DFT results

formula & space group & method & volume [Å³ per atom] \\
\hline
Br$_{2}$Cl$_{4}$La$_{6}$Sn$_{3}$ & P3m1 & r2SCAN+rVV10 & 31.7 \\